DFT results

Formula	System	Theory	Potential energy change ΔV at 8.97 fs along the trajectory [eV]	Potential energy change ΔV at 18.76 fs along the trajectory [eV]	Potential energy change ΔV at 30.52 fs along the trajectory [eV]	Potential energy change ΔV at 45.05 fs along the trajectory [eV]	Potential energy change ΔV at 60.56 fs along the trajectory [eV]	Potential energy change ΔV at 79.95 fs along the trajectory [eV]
slab of Si(100)-(2×1) with each dimer atom capped by one Cl and 6.8 caps per nm² subsequently exchanged for F	recoil ejection of SiF from the surface, kick along the outward normal to the group SiF as a whole, which has 3 Si-Si bonds to the surface and whose Si lies 1.51 Å below the highest atom, 1.18 nm² cell at 0 K, one trajectory after a recoil of 8.553 eV	r2SCAN molecular dynamics	0.99	2.93	4.58	5.27	5.59	6.03